## moganite (O2Si), Br_O (site 1 of 3), substituted fraction x = 1/24
r²SCAN results
average distance from the dopant site to its 2 nearest neighbors: 2.575 Å
lattice volume change on a per-atom basis: 11.79 %

## Ba2HfFeO6 (Fm-3m), Cl substituting for O, 1 in 18
GGA-PBEsol results
average distance from the dopant site to its 2 nearest neighbors: 2.455 Å
lattice volume change on a per-atom basis: 9.074 %

## β-NaFeO2-type MgN2Si, Se_N (site 2 of 2), dopant: Se, 12.5%
HSE results
remark: doubtful: the result may have an error that comes from the set-up or the analysis
average distance from the dopant site to its 2 nearest neighbors: 2.372 Å

## RbAuSe (rubidium gold selenide) (Cmcm), Pb_Au, substituted fraction x = 1/8
HSE results
average distance from the dopant site to its 2 nearest neighbors: 2.813 Å
lattice volume change on a per-atom basis: 19.53 %